Calculated properties

According to rev-vdW-DF2, Mo2Pt2Se5Te3 in Pm (on the lattice of Hf2Pt2Se5Te3) has a magnetic moment per atom of 0.12 Bohr magnetons per atom. According to mBEEF, Ag2CoAu9 in C2/m has a magnetic moment per atom of 0.18 Bohr magnetons per atom.